DFT results

Pb2ZrTiO8 (P2/c) was studied in HSE06, where its calculated band-gap energy equals 3.28 eV.
Within HSE06, Ga2 Hg5 Se8 (P$\bar{4}$, tetragonal) is found to have a calculated band-gap energy of 1.01 eV.
Within HSE06, Al6 As4 Se4 Zn1 (F$\bar{4}$3m, cubic) is found to have a calculated band-gap energy of 2.15 eV.
Within r2SCAN, Cu1 Li11 Na4 O32 Si8 Sr8 (I$\bar{4}$, tetragonal) is found to have a calculated band-gap energy of 2.62 eV.
Within r2SCANh, Ag8 Ca3 O48 Pd1 V16 (P4, tetragonal) is found to have a calculated band-gap energy of 2.47 eV.
Within HSE06, Ge2 Li8 Se7 Te1 (Pm, monoclinic) is found to have a calculated band-gap energy of 2.67 eV.
Within HSE06, C1 Li2 N2 (I4/mmm, tetragonal) is found to have a calculated band-gap energy of 4.89 eV.
Br2 Ca1 Sb2 (R$\bar{3}$m, rhombohedral) was studied in HSE06, where its calculated band-gap energy equals 1.96 eV.
Within HSE06, O2 Sn1 (P321, trigonal) is found to have a calculated band-gap energy of 2.88 eV. In the lab, O2 Sn1 (phase not stated) shows a band gap of 3.6 eV (macroscopic bulk).
Within r2SCAN+U, CoVO3 (P-1) is found to have a calculated band-gap energy of 1.35 eV.
Bi1 Cu1 I4 (P4$_{1}$22, tetragonal) was studied in r2SCAN+rVV10, where its calculated band-gap energy equals 1.61 eV.
(AsH3)(As4S4) (P1) was studied in r2SCAN+rVV10, where its calculated band-gap energy equals 2.17 eV.
Cr1 F12 Li1 Mg4 (P2$_{1}$2$_{1}$2, orthorhombic) was studied in r2SCAN, where its calculated band-gap energy equals 3.68 eV.
Within r2SCAN, O32 Re1 Sb12 Ta3 (P1, triclinic) is found to have a calculated band-gap energy of 0.87 eV.
Within DD-r2SCANH with spin-orbit coupling, Li1 O6 Sb1 Sn1 Zn1 (Pnn2, orthorhombic) is found to have a calculated band-gap energy of 5.14 eV.
Within HSE06, Ag7 F32 Gd1 O8 V8 (P1, triclinic) is found to have a calculated band-gap energy of 0.55 eV.
Within HSE06, DyGaO3 (Pnma) (remark: 4f levels left out) is found to have a calculated band-gap energy of 5.80 eV.
Within HSE06, In1 Li1 Mg6 Te8 (Imm2, orthorhombic) is found to have a calculated band-gap energy of 1.71 eV.
Within GW (G₀W₀@r2SCAN), Na1 Nb1 Te2 (P6$_{3}$/mmc, hexagonal) (start: r²SCAN) is found to have a calculated band-gap energy of 0.83 eV.
Within HSE06, K2TiSeS2 (C2/c) is found to have a calculated band-gap energy of 2.08 eV.
Ba1 In1 P2 Rb1 (C2/m, monoclinic) was studied in r2SCAN+rVV10, where its calculated band-gap energy equals 1.61 eV.
Within HSE06, Ca1 O4 Si1 Sr1 (Pnma, orthorhombic) is found to have a calculated band-gap energy of 5.30 eV.
Na26ScNb7O32 (P1) was studied in HSE06, where its calculated band-gap energy equals 4.34 eV.
Within HSE06, Mg3SeS2 (Immm) is found to have a calculated band-gap energy of 3.24 eV.